Computed values

1. 2H-aluminium nitride, Mg_{Al}–B_{Al} pair, charge +1, spin 1, about Cs symmetry, nucleus: B with 3 N at 1.48 to 1.53 Å, part of the defect, 2.76 Å from the atom with the most spin: HSE06 hybrid DFT (remark: in a test radical the isotropic part was over 25% off the all-electron value) boron-11 hyperfine tensor eigenvalue closest to zero 0.04 MHz, middle ¹¹B hyperfine tensor eigenvalue (ordered by magnitude) -0.39 MHz, principal ¹¹B hyperfine coupling constant with the largest absolute value 0.68 MHz, core-polarization contribution to the ¹¹B isotropic hyperfine coupling constant 0.41 MHz